amorphous In-Zn mixed oxide with a molar In-to-Zn ratio of 5:1, O atom (bonded to 4 In; 3.85 Å from the defect) at interstitial H (charge +1; as a hydroxyl; nearest metals Zn at 2.5 Å, In at 2.6 Å, In at 2.7 Å, In at 2.9 Å and In at 3.1 Å) | LAK on r²SCAN geometries (remark: such values missed their lab check; a learned potential made the glass) | C_Q (e²qQ/h) of ¹⁷O: -1.89 MHz
beta-Ga2O3 (C2/m), K on Ga's site, on the Ga site with 6 O neighbours at a mean 2.00 Å, net spin 1 μB at charge +1 and 0 μB at charge 0 | DD-r²SCAN (remark: the same atoms are lower as another defect; the host also self-traps holes; such values missed their lab check) | vertical emission energy for radiative capture of a hole by the defect in charge state 0: 0.60 eV | vertical optical ionization energy, hole to the valence band, initial charge state +1: 3.23 eV
diamond cubic Si (Fd-3m), Ga on Si's site next to interstitial Ni, net spin 1 μB at charge 0 and 0 μB at charge -1 | r2SCAN (remark: from an extrapolated curve; such barriers missed their lab check, and real ones can be far lower) | classical thermal barrier for hole capture from the 1D configuration-coordinate model, starting charge state -1: 0.33 eV
amorphous In-Zn mixed oxide with a molar In-to-Zn ratio of 1:2, O atom (neighbours Zn at 1.96 Å (which has 4 O), Zn at 1.98 Å (4 O), In at 2.14 Å (5 O), In at 2.46 Å (5 O); 3.73 Å from the defect) at an O vacancy (charge +2; the missing O was bonded to 5 Zn; nearest metals Zn at 2.0 Å, Zn at 2.1 Å, Zn at 2.1 Å, Zn at 2.5 Å and Zn at 2.5 Å) | LAK on r²SCAN geometries (remark: such values missed their lab check; a learned potential made the glass; includes a lasting rearrangement of the glass) | C_Q (e²qQ/h) of ¹⁷O: -1.28 MHz | asymmetry parameter η of the electric field gradient tensor: 0.73
BeO (P63mc), wurtzite structure, in shear on (0001) along [2-1-10], other stresses relaxed | r2SCAN | length of the most stretched Be–O bond at 0% shear strain: 1.645 Å | length of the most stretched Be–O bond at 1.4% shear strain: 1.649 Å | length of the most stretched Be–O bond at 3.5% shear strain: 1.656 Å | length of the most stretched Be–O bond at 7% shear strain: 1.668 Å | length of the most stretched Be–O bond at 10.5% shear strain: 1.680 Å | length of the most stretched Be–O bond at 14% shear strain: 1.694 Å
polar Pca2₁ phase of ZrO<sub>2</sub> with 6.25 cat.% Ga and compensating vacancies on 1.56% of O sites, in-plane lattice fixed to the polar phase's (111) plane at 0% biaxial strain, most stable orientation of this phase, one Zr<sub>30</sub>Ga<sub>2</sub>O<sub>63</sub> special quasirandom structure | HSE06 on r²SCAN+rVV10 geometries (remark: not checked against measurements) | E<sub>HOMO</sub> − E<sub>HOMO</sub>(polar Pca2_1 film), anion-aligned: 0.00 eV | ΔE<sub>C</sub> relative to the polar Pca21 film (aligned at the anions): 0.00 eV
Li<sub>2</sub>Sn<sub>5</sub> (P4/mbm), structure optimized with r2SCAN | HSE06 + Boltzmann transport with a constant mean free path (remark: not checked against measurements) | relative resistivity change in a transverse magnetic field (orbital effect, averaged over three axes, B times mean free path of 100 T nm): 7.7 % | relative resistivity change in a transverse magnetic field (orbital effect, averaged over three axes, B times mean free path of 1000 T nm): 110 % | longitudinal orbital MR (three-axis average, field × mean free path = 100 T nm): 3.8 % | longitudinal orbital MR (three-axis average, field × mean free path = 1000 T nm): 46 %
(01-12) surface of InF<sub>3</sub>, ligand transfer F* + AlCl(CH3)2 → CH3* + AlFCl(CH3), which hands CH3 to a top In atom (originally bonded to 6 F), 1.17 nm^2 surface supercell | rev-vdW-DF2//r²SCAN+rVV10 (remark: not checked against measurements) | most strongly bound state energy found, relative to the isolated reactants: -2.99 eV | energy of the separated products relative to the most strongly bound state found: 2.41 eV